Within PBEsol ΔSCF on r2SCAN+rVV10 geometries, an O atom (in C2H6AlO; bonded to C and Al; accepting an H bond from O) of the adsorbed product of the step O-AlMe2* + N2O → O-AlMe(OMe)* + N2 (earlier: AlMe3 monomer binds at O-H and loses Me as CH4) on (101)-oriented α-cristobalite SiO₂ with a single-silanol surface concentration of 4.9 × 10¹⁴ cm⁻² (adsorbed at a surface density of 0.61 × 10¹⁴ per cm²) (remark: its lab check passed, but had no case like this; the product may have lower forms) is found to have an O 1s core ionization energy (relative to the vacuum level of the surface with no adsorbate, calibrated using one experimental peak) of 537.30 eV and an O 1s binding energy shift relative to the substrate peak of -0.64 eV.